Simulation summary

HCl-modified H-Si(110) (originally one H on each top Si, 1.6 HCl/nm² added), recoil ejection of SiHCl2 from the surface, 4.212 eV of recoil energy imparted along the outward normal to the entire SiHCl₂ moiety, attached via 1 Si–Si bond with its Si lying 1.09 Å beneath the topmost atom, 1.25 nm² simulation cell, 0 K, single run
functional: r2SCAN molecular dynamics
greatest force pulling the SiHCl2 back: 2.02 eV/Å
rise of the SiHCl2 at the greatest force: 0.950 Å
angle of its flight from the normal (as the SiHCl2 comes clear): 15 degrees
kinetic energy of its lateral motion (as the SiHCl2 comes clear): 0.01 eV
kinetic energy of its rotation and vibration (as the SiHCl2 comes clear): 0.07 eV
kinetic energy of the slab (as the SiHCl2 comes clear): 0.63 eV